| crystal | symmetry | case | method | remark | ¹⁷⁷Hf Fermi contact hyperfine interaction [MHz] | axial hyperfine constant b of hafnium-177 with A∥ = a + 2b [MHz] |
|---|---|---|---|---|---|---|
| monoclinic hafnium dioxide | - | Mg replacing Hf next to H at an interstitial site, charge 0, spin 1/2, about C1 symmetry, nucleus: Hf with 7 O at 2.06 to 2.17 Å, 2.06 Å from the atom with the most spin | PBEsol on HSE06 geometries | this charge is never the stable one; the isotropic part lacks core polarization | -18.3 | 0.53 |
| HfSiO4 | I41/amd | N on O's site next to a vacancy of O, charge 0, spin 1/2, about Cs symmetry, nucleus: Hf with 7 O at 2.04 to 2.23 Å, 3.71 Å from the atom with the most spin | r2SCAN on HSE06 geometries | this charge is never the stable one; the isotropic part lacks core polarization | 46.1 | 5.91 |